At the r²SCAN level, ZrNi5B2 in No. 12 shows a volume of 10.5 Å³ per atom.
According to r²SCAN, Ta3Os2 in No. 139 has a volume of 16.4 Å³ per atom.
According to r²SCAN, Ag2Zn2Al (0 1 0) in No. 15 has a surface energy of 0.87 J/m².
At the r²SCAN+rVV10 level, LaCu4Zn2 in No. 139 shows a density of 8.24 g/cm³, an energy above competing phases of 21 meV/atom, a cohesive energy of 3.64 eV/atom and a states at Fermi level of 0.39 per eV per atom.
At the r²SCAN level, NdNiP2 in No. 62 shows a shear modulus of 53 GPa and a Young's modulus of 137 GPa.
At the r²SCAN+rVV10 level, KBaVO4 in Pnma shows a formation energy of -2.92 eV per atom.
According to HSE06, Cs2SiP2 in No. 72 has a magnetic moment of 0.00 μB per atom.
According to r²SCAN, Ag16Hg7AuGe8O32 in No. 1 (remark: the magnetic order is undecided) has a largest atomic moment of 0.23 μB, a magnetisation of 0.01 T and a lead of parallel spins over the best other order of 0.0 meV per magnetic atom.
According to r²SCAN, LaNiSn2 in No. 63 has a magnetic moment of 0.00 μB per atom.
At the r²SCAN+rVV10 level, Fe7Ge3 in No. 12 shows a largest atomic moment of 2.77 μB, a magnetisation of 1.71 T, a size of the spin polarisation at Fermi level of 30 % and a lead of parallel spins over the best other order of 37 meV per magnetic atom.
At the r²SCAN level, PbCuPdSe3 in No. 19 shows a shear modulus of 10 GPa and a Young's modulus of 29 GPa.
According to RPBE, Y2RhZn (0 1 0) in No. 11 (slab: large) has an adsorption energy of O by RPBE of -2.204 eV.
According to r²SCAN+D4, Bi3AsTe6 in No. 8 has a density of 7.20 g/cm³ and an energy above competing phases of 18 meV/atom.
According to PET-MAD, in a cluster expansion on structures that the potential relaxed and DFT didn't, Ti4C3N in No. 221 (pair: C N) (remark: not scaled to DFT) has a share of antisites at 1000 K by a learned potential's cluster expansion, scaled to DFT of 75 % and an ordering energy by a learned potential's cluster expansion, scaled to DFT of -5 meV per atom.
According to r²SCAN, Ca3Cu4 in Immm has a formation energy of -0.09 eV per atom.
At the r²SCAN+rVV10 level, K6CdBr8 in No. 225 shows a magnetic moment of 0.00 μB per atom.
At the LDA level, Ti3SnO in Cmcm shows a shear modulus of 55 GPa and a Young's modulus of 148 GPa.
At the an optimally tuned hybrid (PBE-based) level, TiSnO4 in No. 65 shows a tuned share of exact exchange at short range of 24.0 % and a spread of the Wannier function that it's tuned on of 0.95 Å².
At the r²SCAN level, Ta6Al7 in R-3m shows a mean energy of a set of vacancies of 1.02 eV.
At the r²SCAN level, ScMo2Al4 (0 0 1) in No. 139 shows a surface energy of 2.06 J/m².
According to r²SCAN+rVV10, La4AuCl3 in No. 139 has a shear modulus of 28 GPa and a Young's modulus of 74 GPa.
According to HSE06 without dispersion (on r²SCAN+rVV10's structures), Nb3WSe8 in Cm (scheme: MBD-FI, parts: layers) has an exfoliation energy in HSE06 without a dispersion term of -1.4 meV/Å².
At the r²SCAN, against HSE06's band edges level, a Ge substitutional on vanadium in scheelite-type ScVO4 shows a defect's acceptor level, above the valence-band top of 0.81 eV and a defect's deepest level, from the nearer band edge of 0.81 eV.
At the HSEsol level, rocksalt PbTe shows a calculated least direct gap of 1.03 eV, a density of 8.32 g/cm³ and an energy above competing phases of -256 meV/atom. In experiments on it, the smallest direct gap is 0.32 eV (rocksalt, 300 K, direct) and the density is 8.16 g/cm³ (300 K).